Simulation summary

Al(CH3CH(CH2)CH3)2I(ads) on aluminum-terminated γ-TiAl(110)
functional: r²SCAN+rVV10//rev-vdW-DF2
remark: the same calculation in rev-vdW-DF2 missed its lab check; some starts fell apart, so it may be short-lived; the slab's lower magnetic state isn't used
adsorption energy ΔE_ads (exothermic negative): -1.68 eV
formation energy relative to Al(s), CH4(g), HI(g) and H2(g): 3.03 eV

hexafluoroacetylacetone (enol) adsorbed on bare bixbyite Y2O3(111), non-dissociative adsorption, θ = 0.52 nm⁻²
functional: rev-vdW-DF2//r²SCAN+rVV10
remark: not checked against measurements; at best metastable, as a reacted form is lower in r2SCAN+rVV10
adsorbate binding energy E_b (more negative = stronger binding): -2.72 eV

trisilylamine adsorbed on β-Si3N4(0001) with 6.0 NH2 and 6.0 NH per nm², non-dissociative adsorption, θ = 0.67 nm⁻²
functional: rev-vdW-DF2//r²SCAN+rVV10
remark: not checked against measurements
adsorbate binding energy E_b (more negative = stronger binding): -0.40 eV

HF adsorbed on bare TiC(100), coverage 0.82 per nm², intact
functional: vdW-DF2
remark: the same calculation in r2SCAN+rVV10 missed its lab check; at best metastable, as a reacted form is lower in r2SCAN+rVV10
adsorbate binding energy E_b (more negative = stronger binding): -0.39 eV

HO2 adsorbed on the α-cristobalite SiO2 (101) surface (4.9 single silanols nm⁻²), non-dissociative adsorption, θ = 0.61 nm⁻²
functional: RPBE-D3//r²SCAN+rVV10
remark: the same calculation in r2SCAN+rVV10 missed its lab check
adsorbate binding energy E_b (more negative = stronger binding): -0.59 eV

HfI4 adsorbed on bare Mo(110), coverage 0.89 per nm², intact
functional: vdW-DF2
remark: the same calculation in r2SCAN+rVV10 missed its lab check; partly dissociated, with a bond stretched by over 18%
adsorbate binding energy E_b (more negative = stronger binding): -3.03 eV

hexafluoroacetylacetone (enol) adsorbed on bare β-Mo2N(001), non-dissociative adsorption, θ = 0.69 nm⁻²
functional: vdW-DF2
remark: the same calculation in r2SCAN+rVV10 missed its lab check; the surface is metastable, as it has a lower form
adsorbate binding energy E_b (more negative = stronger binding): -2.71 eV

HCl adsorbed on bare hexagonal La2O3(0001), non-dissociative adsorption, θ = 0.83 nm⁻²
functional: ωB97M-V//r²SCAN+rVV10
remark: not checked against measurements; at best metastable, as a reacted form is lower in r2SCAN+rVV10
adsorbate binding energy E_b (more negative = stronger binding): -0.27 eV